DFT results

r2SCAN meta-GGA run on Sc2WB6 (space group P63/mmc) finished: net moment = 0.00 μB/atom
r2SCAN meta-GGA run on Mg₂Mn(CN₂)₃ (space group P3̄m1, no. 164) finished: shear modulus = 31 GPa, Young's modulus = 84 GPa